At the HSE06 hybrid DFT level, FeMgSc$_2$ (P4/mmm, No. 123) (+1% biaxial strain in the (001) plane) shows a V/N of 19.4 Å³/atom.

At the HISS level, AgGaS2 (P3m1) (-1.5% uniaxial strain along [11-20]) (remark: doubtful: the cells may differ in a second way, such as a distortion that only some of them made, so their differences needn't come from the stated change) shows an effective mass of electrons of 0.53 mₑ.

At the rVV10 level, C4H4N8O2 (P21/c) (+1.2% uniaxial strain along [001]) shows a theoretical bandgap of 2.06 eV.

According to mBJ, ordered Ga$_{0.875}$Al$_{0.125}$N (Cm, No. 8) (at 8 GPa) has an effective mass of electrons of 0.27 mₑ.

At the HSEsol level, BeCd$_7$S$_6$Se$_2$ (P3m1, No. 156) shows a theoretical minimum direct band gap of 1.535 eV.

According to DFT (PBEsol), FePtPdNi (I-4m2) has a magnetic moment of 1.07 μB per atom.

According to DFT (PBEsol), CdInLiSe$_3$ (Cm, No. 8) (+3% biaxial strain in the (010) plane, other dimensions held) (remark: doubtful) has a reciprocal of the direction-averaged inverse hole effective mass of 0.387 mₑ.

At the r2SCAN meta-GGA level, Nb$_2$Ti$_3$V$_4$ (P-3m1, No. 164) (+2% biaxial strain in the (0001) plane) (remark: doubtful) shows a ⟨d$_{NN}$⟩ of 2.315 Å and a smallest first-neighbour distance of vanadium of 2.092 Å.

According to DFT-LDA, AgNb (P4/nmm, No. 129) (remark: doubtful: it includes the strain energy of another functional's geometry) has a ΔH$_f$ of 0.25 eV per atom.

At the r2SCAN meta-GGA level, F$_6$GaTi (R-3, No. 148) shows a near-Fermi-level density of states (DOS, window half-width ≈ 0.2 eV) of 0.661 states/eV per atom, a spin polarisation of the electronic states near the Fermi level of 100 % and a highest spin magnetic moment among all atomic sites of 0.791 μB.

At the r2SCAN+D3(BJ) level, ordered Hf$_{0.75}$Ti$_{0.25}$Se$_2$ (R-3m, No. 166) (at 6 GPa) shows a V/N of 22.1 Å³/atom.

According to PBEsol+D3(BJ), C$_6$H$_{12}$N$_2$Te$_4$ (P-1, No. 2) has a V/N of 12.3 Å³/atom.